When C_Si with added H near the interface of SiO2 on the 4H polytype of SiC, (11-20) face (Δz = 6.8 Å into 4H-SiC from interface 1) is calculated with TASK (remark: one site in one model; shallow levels aren't counted), the thermodynamically stable charge state with E_F at the 4H-SiC valence band maximum is 1 e and the stable charge q for a Fermi energy at the 4H-SiC conduction-band edge is -1 e.